Simulation summary

Mn3Fe3Co5Si5 in R3m
functional: MACE-MPA-0 (machine-learned potential)
shear modulus (VRH average): 112.5 GPa
VRH Young's modulus: 283.1 GPa
elastic modulus C11: 379.3 GPa
elastic modulus C12: 118.5 GPa
elastic modulus C13: 87.56 GPa
elastic modulus C33: 408.4 GPa

La₃Y₃PSb₅ in P1
functional: PET-OMat-S (machine-learned potential)
shear modulus (VRH average): 30.09 GPa
VRH Young's modulus: 76.66 GPa
Γ-point frequency of the computational cell's topmost phonon branch: 219.0 1/cm
E_mix (ref. La₆PSb₅ and Y₆PSb₅, both C2/m): 7.041 meV/atom
Voigt-Reuss-Hill Poisson ratio ν_VRH: 0.274
polycrystalline P-wave velocity: 4.051 km/s

B₄P₂AsSb in R3m
functional: PET-OMat-S (machine-learned potential)
shear modulus (VRH average): 111.8 GPa
VRH Young's modulus: 260.6 GPa
elastic modulus C11: 284.4 GPa
elastic modulus C12: 55.76 GPa
elastic modulus C13: 42.49 GPa
elastic modulus C33: 318.4 GPa

SbAt₃ in R3̄
functional: PET-MAD-S 1.6+D3(BJ) (machine-learned potential)
shear modulus (VRH average): 9.82 GPa
VRH Young's modulus: 23.72 GPa
elastic modulus C11: 23.16 GPa
elastic modulus C12: 6.71 GPa
elastic modulus C13: 6.73 GPa
elastic modulus C33: 37.64 GPa

Co₃IrAl₃Ga in Pmmm
functional: PET-OMat-S (machine-learned potential)
shear modulus (VRH average): 89.95 GPa
VRH Young's modulus: 232.0 GPa
Γ-point frequency of the computational cell's topmost phonon branch: 393.9 1/cm
E_mix (ref. Co₃IrAl₄ and Co₃IrGa₄, both Pmmm): -16.23 meV/atom
Voigt-Reuss-Hill Poisson ratio ν_VRH: 0.289
polycrystalline P-wave velocity: 5.882 km/s

Rh₄InSn₆ in I4̄2m
functional: MACE-MPA-0 (machine-learned potential)
shear modulus (VRH average): 44.08 GPa
VRH Young's modulus: 116.3 GPa
elastic modulus C11: 173.2 GPa
elastic modulus C12: 68.61 GPa
elastic modulus C13: 73.19 GPa
elastic modulus C33: 192.7 GPa

Sr2Pd6Sn in C2/m
functional: PET-OMat-S (machine-learned potential)
shear modulus (VRH average): 29.17 GPa
VRH Young's modulus: 78.54 GPa
Voigt-Reuss-Hill Poisson ratio ν_VRH: 0.346
polycrystalline P-wave velocity: 3.864 km/s
vt (polycrystal): 1.874 km/s
Debye characteristic temperature from elastic data: 228.3 K

In₃Ga₂AsSb₄ in Cm
functional: MACE-MPA-0+D3(BJ) (machine-learned potential)
shear modulus (VRH average): 20.57 GPa
VRH Young's modulus: 54.17 GPa
Voigt-Reuss-Hill Poisson ratio ν_VRH: 0.317
theoretical Vickers hardness (Hv, empirical model): 3.106 GPa
polycrystalline P-wave velocity: 3.696 km/s
vt (polycrystal): 1.915 km/s

Sb₆S₂Te₇ in C2/m
functional: PET-MAD-S 1.6+D3(BJ) (machine-learned potential)
shear modulus (VRH average): 16.57 GPa
VRH Young's modulus: 41.37 GPa
Voigt-Reuss-Hill Poisson ratio ν_VRH: 0.248
polycrystalline P-wave velocity: 2.867 km/s
vt (polycrystal): 1.659 km/s
Debye characteristic temperature from elastic data: 174.5 K

Pd₈AuSn₆ in R3̄
functional: PET-OMat-S (machine-learned potential)
shear modulus (VRH average): 11.56 GPa
VRH Young's modulus: 33.39 GPa
elastic modulus C11: 120.2 GPa
elastic modulus C12: 104.1 GPa
elastic modulus C13: 69.63 GPa
elastic modulus C33: 163.1 GPa

K₂AsOF₅ in I4mm
functional: SevenNet-l3i5 (machine-learned potential)
shear modulus (VRH average): 8.09 GPa
VRH Young's modulus: 20.69 GPa
elastic modulus C11: 26.18 GPa
elastic modulus C12: 10.57 GPa
elastic modulus C13: 10.61 GPa
elastic modulus C33: 24.56 GPa

Sr₂Pt₂Al₃ in C2/m
functional: MACE-MPA-0 (machine-learned potential)
shear modulus (VRH average): 36.58 GPa
VRH Young's modulus: 92.23 GPa
Voigt-Reuss-Hill Poisson ratio ν_VRH: 0.261
polycrystalline P-wave velocity: 4.073 km/s
vt (polycrystal): 2.318 km/s
Debye characteristic temperature from elastic data: 271.6 K